At the HSEsol level, lithium copper telluride (LiCuTe) (No. 216) shows a theoretical band-gap energy of 2.16 eV. At the r2SCAN level, platinum iridium oxide (PtIr<sub>2</sub>O<sub>6</sub>) (No. 166) shows a volumetric mass density of 10.24 g/cm3, an energy relative to competing phases of 221 meV/atom, a cohesion energy of 4.73 eV per atom and an electronic density of states at the Fermi level N(E<sub>F</sub>) of 0.42 per eV per atom.